{"formula": "GaAs/AlAs0.4375P0.375Sb0.1875 interface (substrate: GaAs(001))", "xc": "HSE06 with spin–orbit coupling", "electron barrier from the first layer into the second [eV]": -0.028, "hole barrier from the first layer into the second [eV]": 0.312, "calculated first layer's gap [eV]": 1.304, "calculated second layer's gap [eV]": 1.588}
{"formula": "amorphous Mg0.9Hf0.1O1.1 on monolayer WSe2", "xc": "r2SCAN with hybrid band edges", "remark": "a learned potential made the glass; this method failed its lab check", "electron barrier [eV]": 2.416, "hole barrier [eV]": 1.674}
{"formula": "Nb(100)/TaON(11-1)", "xc": "r2SCAN+rVV10", "shortest distance across [Å]": 2.11, "interface dipole [eV]": -0.86}
{"formula": "crystalline AlW–a-HfO2 interface, interfacial oxygen 4.5 nm⁻²", "xc": "r2SCAN with HSE06 band edges", "remark": "a learned potential made the glass; doubtful", "hole barrier [eV]": 4.024}
{"formula": "YRh5/ZnO(0001) interface", "xc": "r2SCAN", "interface energy [J/m²]": -0.13}
{"formula": "R-3 ZnGeO3(0001) on P-3m1 HfS2(0001)", "xc": "r2SCAN+rVV10 with HSE06 band edges", "valence offset (film less substrate) [eV]": 0.19, "conduction offset (film less substrate) [eV]": 2.81}
{"formula": "Zr3O(11-23)/BeTe(110)", "xc": "r2SCAN+rVV10", "remark": "this method failed a lab check: work of separation", "work of separation [J/m²]": 1.64}
{"formula": "P21/c La2SiO5(100) on Fm-3m Ni(110)", "xc": "r2SCAN+rVV10", "remark": "this method missed its lab check", "static permittivity of the film along the normal": 13.3}
{"formula": "TiGe2(111)/Ag2ZnSnS4(110)", "xc": "r2SCAN+rVV10", "shortest distance across [Å]": 2.38, "interface dipole [eV]": -0.73}
{"formula": "Pt(110)/W2C(101)", "xc": "r2SCAN+rVV10", "work of separation [J/m²]": 5.57, "shortest distance across [Å]": 2.15, "contact potential [eV]": 1.19}
{"formula": "a-Y0.6Be0.4O1.3 deposited on 4H-SiC", "xc": "r2SCAN with hybrid band edges", "remark": "a learned potential made the glass; this method failed a lab check: barrier for electrons", "electron barrier [eV]": 0.895}
{"formula": "CdAs2O6(10-10)/SrF2(111)", "xc": "r2SCAN+rVV10", "work of separation [J/m²]": 0.67, "shortest distance across [Å]": 1.97, "interface dipole [eV]": 1.18}
{"formula": "crystalline NiRe–a-ZrO2 interface, interfacial oxygen 7 nm⁻²", "xc": "r2SCAN", "remark": "a learned potential made the glass; this method failed its lab check", "effective work function [eV]": 4.816}
{"formula": "crystalline IrRe–a-ZrO2 interface, interfacial oxygen 7 nm⁻²", "xc": "r2SCAN", "remark": "a learned potential made the glass", "work function of the parted electrode [eV]": 6.299, "unrelaxed work of separation [J/m²]": 1.917}
{"formula": "HfAl3/InGaP2(110) interface", "xc": "r2SCAN with HSE06 band edges", "remark": "this method failed its lab check", "electron barrier [eV]": 0.76, "hole barrier [eV]": 0.97}
{"formula": "2D heterostructure HfS2/WSe2", "xc": "r2SCAN+rVV10", "binding energy [meV/Å²]": 15.64, "spacing [Å]": 3.473, "interface dipole [eV]": 0.066}
{"formula": "largely disordered Ba on amorphous ZrO2 with 2 O/nm² between them", "xc": "r2SCAN with HSE06 band edges", "remark": "a learned potential made the glass; doubtful", "hole barrier [eV]": 4.403}
{"formula": "C2/c Ta2O5(111) on I41/a CaMoO4(112)", "xc": "r2SCAN+rVV10", "work of separation [J/m²]": 1.24, "shortest distance across [Å]": 2.11, "interface dipole [eV]": 0.88}
{"formula": "Lu3Si5 on GaAs(110)", "xc": "r2SCAN", "interface energy [J/m²]": -0.01}
{"formula": "P-4m2 HgCdTe2(100) [zincblende (110)] on I-42d ZnSnSb2(110), fit 2", "xc": "r2SCAN+rVV10 with dielectric-dependent hybrid r2SCAN band edges", "remark": "not checked against measurements", "valence offset (film less substrate) [eV]": -0.57, "conduction offset (film less substrate) [eV]": -0.39}
{"formula": "Pm-3m NdHg(100) on P4/nmm SnO(001)", "xc": "r2SCAN+rVV10", "remark": "this method failed a lab check: work of separation", "work of separation [J/m²]": 1.06}
{"formula": "Aea2 Si2CN4(100) on Pm-3m NiAl(110)", "xc": "r2SCAN+rVV10", "remark": "an idealized interface; this method failed its lab check", "inverse interface capacitance with relaxed ions [m²/F]": -2.1, "added equivalent oxide thickness with relaxed ions [Å]": -0.7}
{"formula": "P63/mmc VP(10-10) on Fm-3m PbS(110)", "xc": "r2SCAN+rVV10", "remark": "this method failed a lab check: work of separation", "work of separation [J/m²]": 0.85}
{"formula": "In0.375Al0.625As0.4375Sb0.5625/GaAs0.375Sb0.625 interface (substrate: GaP0.25Sb0.75(001))", "xc": "HSE06 with spin–orbit coupling", "electron barrier from the first layer into the second [eV]": -0.436, "hole barrier from the first layer into the second [eV]": -0.224, "calculated first layer's gap [eV]": 1.269, "calculated second layer's gap [eV]": 0.609}